At the r²SCAN level, a neutral Al-on-Sb antisite (site 2 of 2) in Al5As3Sb2 (R3m) (40-atom cell) shows an average displacement of first-nearest-neighbor atoms away from the defect site of -0.053 angstrom and a largest displacement of a host atom of 0.105 angstrom.

According to optB86b-vdW, neutral Y_Ir in Y2VIr3 (R-3m) (24 atoms per supercell) has an electronic DOS in a window of about ±0.4 eV centered on the Fermi energy of 0.648 states/eV per atom.

According to HSE06, P_Te in ScPd5Te (P4/mmm) (1/4 substitution) has an electronic DOS in a window of about ±0.4 eV centered on the Fermi energy of 0.241 states/eV per atom.

According to r²SCAN, Zn_Ga in MgPd2Ga (P4/mmm) (1/8 substitution) has an electronic DOS in a window of about ±0.4 eV centered on the Fermi energy of 0.377 states/eV per atom.

According to SOGGA, Se_Sn in Cu2SnTe3 (Cm) (1/5 substitution) (remark: doubtful: it includes the strain energy of another functional's geometry) has a substitutional energy of 1.19 eV.

According to r²SCAN, the Hf3Rh2PdGaAl2 (010) surface (Amm2) (film thickness 6.2 Å) has an electronic DOS in a window of about ±0.2 eV centered on the Fermi energy of 0.992 states/eV per atom.

At the r²SCAN level, neutral Ta_Al (site 3 of 6) in TaNb3Al12 (P2/m) (32 atoms per supercell) shows an electronic DOS in a window of about ±0.4 eV centered on the Fermi energy of 0.252 states/eV per atom.

According to HSE12, the Pb5Se2Te3 (100) surface (I4/mmm) (film thickness 6.7 Å) has a theoretical band gap of 0.00 eV.

At the r²SCAN level, the MgZr3Ti2 (110) surface (P4/mmm) (film thickness 8.5 Å) shows an electronic DOS in a window of about ±0.2 eV centered on the Fermi energy of 1.399 states/eV per atom.

According to r²SCAN, Nb_Sn in Sr2SnF8 (C2/m) (1/4 substitution) (remark: doubtful: two programs disagree under PBEsol) has a max. atomic spin moment ms of 0.556 μ_B.

At the r²SCAN level, the La4Ag3Cu (110) surface (P4/mmm) (film thickness 5.2 Å) shows an average nearest-neighbour interatomic distance of 2.976 angstrom, a film thickness t from the outermost nuclear positions of 2.900 angstrom and a shortest nearest-neighbor distance of 2.850 angstrom.

According to r2SCAN+rVV10, Rb_Sr in Sr-åkermanite (strontium magnesium disilicate) (P-421m) (1/8 substitution) has a total spin moment per cell of 1 μ_B and a max. atomic spin moment ms of 0.103 μ_B.